Computed values

formula, symmetry, functional, remark, E_f [eV/atom]
Ag2CdSiS2Se2, Fmm2, optB86b-vdW, doubtful: it includes the strain energy of another functional's geometry, -0.40
ordered Zn₀.₅Hg₀.₅InF₅, P1̄, SG4, doubtful: it includes the strain energy of another functional's geometry, -2.09